{"formula": "bismuth niobate", "sg": "I4_1/a", "xc": "CHGNet 0.3.0 (machine-learned potential)", "min. optical phonon freq. at Γ (imag. as negative) [cm-1]": 55.05}
{"formula": "MoPt7", "sg": "I4/mmm", "xc": "GFN1-xTB (tight binding)", "min. optical phonon freq. at Γ (imag. as negative) [cm-1]": -77.59}
{"formula": "Ga2Hf2O7", "sg": "C2/m", "xc": "DFT (PBEsol)", "min. optical phonon freq. at Γ (imag. as negative) [cm-1]": -84.60, "⟨ε_∞⟩": 4.433, "direction-averaged n(0)": 2.105}
{"formula": "C10H8Br2Cl2N2Pt", "sg": "P-1", "xc": "HSE06+D3(BJ)", "min. optical phonon freq. at Γ (imag. as negative) [cm-1]": 37.25}
{"formula": "C6Al2Cl10N2S4", "sg": "P-1", "case": "at p = 2 GPa", "xc": "r2SCAN+D3(BJ)", "min. optical phonon freq. at Γ (imag. as negative) [cm-1]": 36.24}
{"formula": "cesium hydride", "sg": "Pm-3m", "case": "biaxial ε_∥ = +1%, (111) plane", "experimental value": "unstrained CsH (Fm-3m): refractive index 1.28 (at 589 nm)", "xc": "DFT (PBEsol)", "min. optical phonon freq. at Γ (imag. as negative) [cm-1]": 335.5, "⟨ε_∞⟩": 3.911, "direction-averaged n(0)": 1.978, "birefringence (n_e − n_o)": -0.002}
{"formula": "Sr2AgCd", "sg": "P2_1/m", "xc": "DFT (PBEsol)", "min. optical phonon freq. at Γ (imag. as negative) [cm-1]": 47.31}
{"formula": "NiMo8", "sg": "I4/mmm", "xc": "PET-OMat-S (machine-learned potential)", "min. optical phonon freq. at Γ (imag. as negative) [cm-1]": 85.64}
{"formula": "Na2PbSiSe4", "sg": "I-42m", "xc": "DFT (PBEsol)", "min. optical phonon freq. at Γ (imag. as negative) [cm-1]": 24.70, "⟨ε_∞⟩": 6.400, "threshold energy for strong absorption (10 per micrometer) [eV]": 1.696, "real refractive index (589 nm)": 1.584, "real refractive index (193 nm)": 2.083, "k (193 nm)": 1.331}
{"formula": "CaHgZnSi2", "sg": "I-4m2", "xc": "MACE-MPA-0 (machine-learned potential)", "min. optical phonon freq. at Γ (imag. as negative) [cm-1]": -42.47}
{"formula": "Sn2Ge2SSe3", "sg": "I4/mmm", "xc": "MACE-MPA-0 (machine-learned potential)", "min. optical phonon freq. at Γ (imag. as negative) [cm-1]": -112.5}
{"formula": "Co2Ga2Sn", "sg": "P-3m1", "xc": "DFT (PBEsol)", "min. optical phonon freq. at Γ (imag. as negative) [cm-1]": 116.3}